NbNi2Al5 in I4/mmm was studied in r²SCAN, where its D(E) averaged from about 0.2 eV below to about 0.2 eV above EF equals 0.269 states/eV per atom, its polycrystalline shear modulus in the Voigt-Reuss-Hill approximation equals 97.26 GPa, its aggregate Young's modulus Y (VRH) equals 239.6 GPa, its elastic stiffness c11 equals 276.2 GPa, its elastic stiffness c12 equals 69.63 GPa and its elastic stiffness c13 equals 100.3 GPa. Within LDA (VWN), SnSTe in P3m1 is found to have a D(E) averaged from about 0.2 eV below to about 0.2 eV above EF of 0.336 states/eV per atom and a mean Fermi velocity ⟨vF⟩ of 3.748 10⁵ m/s. Within PBEsol, Zr2Co3NiSi4 in P-4m2 is found to have a D(E) averaged from about 0.2 eV below to about 0.2 eV above EF of 0.667 states/eV per atom, a spin polarization around the Fermi energy of 7.29 %, a max. atomic spin moment ms of 0.373 μB, a magnetocrystalline anisotropy energy (positive for an easy axis) of 0.000 meV/atom, a magneto-crystalline anisotropy energy (MAE) per volume (positive values favour an easy axis) of 0.006 MJ/m³ and an orbital moment of the most magnetic element of 0.009 μB. Hf2IrSi2 in P4/mbm (+3% [100]/[001] shear strain) was studied in PBEsol, where its D(E) averaged from about 0.2 eV below to about 0.2 eV above EF equals 0.414 states/eV per atom, its strain energy Es equals 5.897 meV/atom and its τ equals 3.907 GPa. Ba2TcSe4 in I4/mmm ((100) plane strained biaxially by +1.2%) was studied in vdW-DF-cx, where its D(E) averaged from about 0.2 eV below to about 0.2 eV above EF equals 0.630 states/eV per atom. Within PBEsol, Zn8AlGa in C2/m (-0.5% biaxial strain in the (001) plane) is found to have a D(E) averaged from about 0.2 eV below to about 0.2 eV above EF of 0.291 states/eV per atom, a strain energy Es of 0.372 meV/atom and an average in-plane normal stress (+ tensile, − compressive) of -0.744 GPa. Ti2Co3NiSiGe3 in P1 (+2% uniaxial deformation along [100]) was studied in HSE06, where its D(E) averaged from about 0.2 eV below to about 0.2 eV above EF equals 0.426 states/eV per atom, its strain energy Es equals 4.006 meV/atom and its uniaxial stress (tension positive) equals 4.491 GPa. Within rev-vdW-DF2, HfTaSnSe6 in Cm (at 1.5 GPa) is found to have a D(E) averaged from about 0.2 eV below to about 0.2 eV above EF of 0.257 states/eV per atom.